Calculated properties

PBEsol gives WAuSe4 (P2/m, No. 10) a bulk elastic modulus of 34 GPa. PBEsol predicts that Cs3NaAu4 (Pm-3m, No. 221) has a bulk elastic modulus of 11 GPa. PBEsol predicts that In2GaAlO6 (P-6m2, No. 187) has a bulk elastic modulus of 192 GPa. PET-MAD-S 1.6 (machine-learned potential) predicts that Hf4Si2CN (P-3m1) has a bulk elastic modulus of 144 GPa. PBEsol predicts that Sn5Pb4Si3 (P3m1, No. 156) has a bulk elastic modulus of 42 GPa. PBEsol predicts that LiBaAs (P63/mmc, No. 194) has a bulk elastic modulus of 39 GPa. PET-OMAD-S (machine-learned potential) gives AgPtCu4 (F-43m, No. 216) a bulk elastic modulus of 169 GPa. PBEsol predicts that Nb2W5 (R-3m, No. 166) has a bulk elastic modulus of 280 GPa. PBEsol predicts that InGaAlBSb4 (Pm, No. 6) has a bulk elastic modulus of 55 GPa. HSE06 predicts that V4C3 (C2/m) has a bulk elastic modulus of 265 GPa. HSE06 predicts that TaOsRh2 (P4/mmm, No. 123) (remark: doubtful: differences from other cells or methods may come from unequal k-meshes, smearings or other settings) has a bulk elastic modulus of 322 GPa. HSE06 predicts that AgCuIn2Bi2 (F222) (remark: doubtful: it relaxed to a cell whose proportions differ from the given one's by over 8%) has a bulk elastic modulus of 57 GPa. HSE06 predicts that Ba4PtP (P2/m, No. 10) has a bulk elastic modulus of 14 GPa. PBEsol predicts that Be2Cd3Te5 (I-4m2, No. 119) has a bulk elastic modulus of 48 GPa. PBEsol predicts that InCu4Sn (F-43m) has a bulk elastic modulus of 114 GPa. Experimentally, ZnTe (F-43m) has a bulk modulus of 52.8 GPa (zincblende, low-temperature limit). AFQMC gives zinc-blende ZnTe a bulk elastic modulus of 51 GPa. PBEsol gives BaSr2CaO4 (P4/mmm) a bulk elastic modulus of 92 GPa. PBEsol gives Rh2Au3 (I4/mmm, No. 139) a bulk elastic modulus of 208 GPa. PET-OMAD-S (machine-learned potential) gives CaYIr2Rh2 (Imm2, No. 44) a bulk elastic modulus of 166 GPa. HSE06 predicts that ZrPdAuSn (F-43m) has a bulk elastic modulus of 143 GPa. PBEsol predicts that CaMgSe2 (R-3m, No. 166) has a bulk elastic modulus of 58 GPa. PBEsol predicts that Ba3PCl3 (Pm-3m, No. 221) has a bulk elastic modulus of 32 GPa. PBEsol predicts that Ta3NbRe2 (P4/mmm, No. 123) has a bulk elastic modulus of 260 GPa. PBEsol predicts that CaNbNO2 (P4mm, No. 99) has a bulk elastic modulus of 101 GPa. PBEsol gives Sr4BrCl7 (Pm, No. 6) a bulk elastic modulus of 22 GPa. HSE06+D3(BJ) gives BiSbAlS4I (Cm, No. 8) a bulk elastic modulus of 38 GPa. vdW-DF2 gives YTi2N3 (P-3m1, No. 164) a bulk elastic modulus of 199 GPa. PBEsol gives La4O2Te3S (Cm) a bulk elastic modulus of 66 GPa. r2SCAN gives AlVO4 (Cmcm) a bulk elastic modulus of 121 GPa. SevenNet-0+D3(BJ) (machine-learned potential) predicts that Al3GaPAs2Sb (P1, No. 1) has a bulk elastic modulus of 72 GPa. HSE06 gives Pb4GeSn3 (P-43m, No. 215) a bulk elastic modulus of 36 GPa. PBEsol gives Zr2Cu3Ga (R-3m) a bulk elastic modulus of 136 GPa.